4H-CSi, point defect Co_i, 4H stacking, charge +1, 2 unpaired electrons, free carriers not scattering phonons, defect concentration 1×10²⁰ /cm³, mean over directions | HSE06 (partly with r2SCAN force constants) + T-matrix and Boltzmann transport (remark: the same calculation in r2SCAN missed its lab check on dopants that give free carriers; the defect's scattering is probably a little low; leaves out scattering by the defect's spin or reorientation) | relative lowering of the 300 K lattice thermal conductivity 56 % | increase in thermal resistivity at room temperature 2.7 m K/kW
c-Si, point defect Cu_i, 1 × 10²⁰ cm⁻³ neutral defects, each with 1 unpaired spin | r2SCAN + T-matrix and Boltzmann transport (remark: this method missed its lab check; leaves out scattering by the defect's spin or reorientation; sensitive to a small gap between the defect's levels) | relative lowering of the 300 K lattice thermal conductivity 51 % | increase in thermal resistivity at room temperature 6.4 m K/kW
alpha-GaN, point defect Au_Ga, q = -2, defect density 1×10²⁰ cm⁻³, without phonon-carrier scattering, orientational average | PBEsol (partly with r2SCAN force constants) + T-matrix and Boltzmann transport (remark: the same calculation in r2SCAN missed its lab check on dopants that give free carriers; the defect's scattering is probably a little low; from a small supercell, whose images affect the defect strongly; rough, as an atom is too loosely held to be harmonic) | relative lowering of the 300 K lattice thermal conductivity 71 % | increase in thermal resistivity at room temperature 11 m K/kW
C [Fd-3m], Cr on C's site, charge -1, 1 unpaired electron, no free-carrier scattering, 1e20 defects/cm³ | HSE06 (partly with r2SCAN force constants) + T-matrix and Boltzmann transport (remark: the same calculation in r2SCAN missed its lab check on dopants that give free carriers; leaves out scattering by the defect's spin or reorientation; rough, as its electronic state depends on the k-points) | relative lowering of the 300 K lattice thermal conductivity 75 % | increase in thermal resistivity at room temperature 1.2 m K/kW
alpha-Al2O3 [R-3c], V on Al's site, charge +2, no free-carrier scattering, 1e20 defects/cm³, averaged over directions | r2SCAN + T-matrix and Boltzmann transport (remark: this method missed its lab check on dopants that give free carriers; the defect's scattering is probably a little low) | relative lowering of the 300 K lattice thermal conductivity 18 % | increase in thermal resistivity at room temperature 5.6 m K/kW
bixbyite In2O3 [Ia-3], Y on In's site, C2-symmetric In site, charge +2, no free-carrier scattering, 1e20 defects/cm³ | PBEsol (partly with r2SCAN force constants) + T-matrix and Boltzmann transport (remark: the same calculation in r2SCAN missed its lab check on dopants that give free carriers; the defect's scattering is probably a little low) | relative lowering of the 300 K lattice thermal conductivity 16 % | increase in thermal resistivity at room temperature 15 m K/kW
zincblende GaSb, point defect O_Sb, charge state -1, off-center O, free-carrier scattering neglected, defect concentration 1×10²⁰ cm⁻³ | r2SCAN + T-matrix and Boltzmann transport (remark: this method missed its lab check on dopants that give free carriers; the defect's scattering is probably a little low) | relative lowering of the 300 K lattice thermal conductivity 66 % | increase in thermal resistivity at room temperature 54 m K/kW
zincblende GaP [F-43m], point defect C_i, 1 × 10²⁰ cm⁻³ defects in the +1 charge state, 1 unpaired electron each, excluding scattering by free carriers | PBEsol (partly with r2SCAN force constants) + T-matrix and Boltzmann transport (remark: the same calculation in r2SCAN missed its lab check on dopants that give free carriers; the defect's scattering is probably a little low; leaves out scattering by the defect's spin or reorientation; from a small supercell, whose images affect the defect strongly) | relative lowering of the 300 K lattice thermal conductivity 67 % | increase in thermal resistivity at room temperature 21 m K/kW
ZB InP, point defect Pt_i, charge q = 0, n_def = 1×10²⁰ cm⁻³ | PBEsol (partly with r2SCAN force constants) + T-matrix and Boltzmann transport (remark: the same calculation in r2SCAN missed its lab check; from a small supercell, whose images affect the defect strongly; rough, as an atom is too loosely held to be harmonic) | relative lowering of the 300 K lattice thermal conductivity 79 % | increase in thermal resistivity at room temperature 72 m K/kW
B4 OZn, point defect C_i, defect charge +1, spin moment 1 μ_B, n_def = 1×10²⁰ cm⁻³, scattering by free carriers excluded, direction-averaged | HSE06 (partly with r2SCAN force constants) + T-matrix and Boltzmann transport (remark: the same calculation in r2SCAN missed its lab check on dopants that give free carriers; the defect's scattering is probably a little low; leaves out scattering by the defect's spin or reorientation; from a small supercell, whose images affect the defect strongly; rough, as an atom is too loosely held to be harmonic) | relative lowering of the 300 K lattice thermal conductivity 35 % | increase in thermal resistivity at room temperature 10 m K/kW
zinc indium gallium oxide (ZnInGaO4) [R3m], point defect Be_Ga, modeled as ordered, 1 x 10^20 defects per cm^3 of charge +1, ignoring phonon scattering by free carriers, mean over all directions | PBEsol (partly with r2SCAN force constants) + T-matrix and Boltzmann transport (remark: the same calculation in r2SCAN missed its lab check on dopants that give free carriers; the defect's scattering is probably a little low; the real, disordered material conducts heat much less well; probably a little high, from the phonon mesh) | relative lowering of the 300 K lattice thermal conductivity 24 % | increase in thermal resistivity at room temperature 14 m K/kW
cubic BAs [F-43m], Mo on B's site, neutral, 1 unpaired electron, 1e20 defects/cm³ | r2SCAN + T-matrix and Boltzmann transport (remark: this method missed its lab check; leaves out scattering by the defect's spin or reorientation; rough, as its electronic state depends on the k-points) | relative lowering of the 300 K lattice thermal conductivity 92 % | increase in thermal resistivity at room temperature 7.5 m K/kW